| Compound | Method | Remark | Result |
|---|---|---|---|
| Ga diffusion along the symmetrical [1-10] tilt boundary (Σ = 3, (111) boundary plane) in face-centred cubic Cu | RPBE | the same calculation in r2SCAN missed its lab check | E_a along [1-10], with any defect formation energy included 1.58 eV; E_a along [11-2], with any defect formation energy included 1.58 eV; change in diffusion activation energy from bulk to boundary (direction of lowest activation energy) -0.03 eV; minimum Q_gb plus segregation energy, relative to lattice diffusion -0.02 eV |
| diffusion of carbon in bulk molybdenum | RPBE | the same calculation in r2SCAN missed its lab check | diffusion activation energy Q, including any defect formation 1.24 eV |
| boundary diffusion of Sn in fcc Rh along the Σ11 (113)[1-10] symmetric tilt boundary | DFT-PBEsol | the same calculation in r2SCAN missed its lab check | E_a along [1-10], with any defect formation energy included 2.56 eV; E_a along [33-2], with any defect formation energy included 3.39 eV; change in diffusion activation energy from bulk to boundary (direction of lowest activation energy) -1.19 eV; minimum Q_gb plus segregation energy, relative to lattice diffusion -1.51 eV |
| boundary diffusion of Ti along the Σ5 (001) TGB in face-centered cubic Ir | DFT-PBEsol | the same calculation in r2SCAN missed its lab check | E_a along [310], with any defect formation energy included 2.85 eV; E_a along [-130], with any defect formation energy included 2.86 eV; change in diffusion activation energy from bulk to boundary (direction of lowest activation energy) -1.95 eV; minimum Q_gb plus segregation energy, relative to lattice diffusion -2.13 eV |
| O diffusion in bulk Ru | DFT-PBEsol | the same calculation in r2SCAN missed its lab check | diffusion activation energy Q, including any defect formation 1.04 eV |
| Si diffusion along the Σ13 (510)[001] symmetric tilt grain boundary in bcc W | DFT (r2SCAN) | this method missed its lab check | E_a along [001], with any defect formation energy included 3.67 eV |